Calculated properties

crystal  space group  system  method  result
Ba₄CaO₅ (barium calcium oxide)  I4  -  r2SCAN+rVV10  volume 19.6 Å³/atom
KLaTe₂ (potassium lanthanum telluride)  R-3m  -  r2SCAN+rVV10  formation energy -1.75 eV/atom
RbAu₃Zn₄ intermetallic  P4/mmm  -  r²SCAN  magnetic moment 0.00 μB/atom
Ti2O3(CNO)2  P-1  -  HSE06  theoretical least direct gap 3.42 eV
RbHClF  R3m  -  GW (G0W0 from r2SCAN)  theoretical band gap 8.80 eV
Ag₂MgSnS₄ (silver magnesium tin sulfide)  P2/m  -  HSE06  theoretical band gap 0.00 eV
Li₂MgH₄ (lithium magnesium hydride)  Imma  -  DD-RSH-CAM  theoretical band gap 5.45 eV
Zr₂Cd₅S₄Cl₁₀  P-3m1  -  a calculation of effective masses (r2SCAN on HSE06+D3's structure, without spin-orbit coupling)  holes' distance to the next band at their edge 0.00 eV; electrons' least distance to the next band, among the states near their edge 0.00 eV; holes' least distance to the next band, among the states near their edge 0.00 eV; distance from the electrons' edge to the other spin's 0.00 eV; distance from the holes' edge to the other spin's 0.00 eV
tripotassium tetrathiovanadate  I-43m  -  HSE06  theoretical band gap 2.46 eV
Nb₅B₃C  Cmcm  -  r²SCAN  density 7.60 g/cm³; cohesive energy 7.15 eV/atom; states at Fermi level 0.353 per eV per atom
Ca₆As (calcium arsenide)  R-3m  -  r²SCAN  volume 41.5 Å³/atom
Ti₃Cr₂CN₄  Immm  -  r²SCAN  density 5.59 g/cm³; energy above competing phases 27 meV/atom; cohesive energy 6.09 eV/atom; states at Fermi level 0.26 per eV per atom
NaKB₁₀C₂  I4mm  gap: G0W0, wavelength: 1550, thickness: 500  r2SCAN with independent particles and G0W0's gap  spread of the onset of absorption between polarisations 0.02 eV; absorption coefficient at 1550 nm 0.00 per μm; limiting solar efficiency of a film 500 nm thick 0.2 %; electronic permittivity by independent particles 5.51
CdZnO₄H₄  P-3m1  -  r2SCAN+rVV10  electron effective mass 0.35 m_e
TiCuAuZn intermetallic  F-43m  -  anisotropic Eliashberg theory in PBEsol  superconducting temperature by anisotropic Eliashberg theory 0.5 K
Li₂GeMoO₆  R3  -  r²SCAN  theoretical band gap 2.62 eV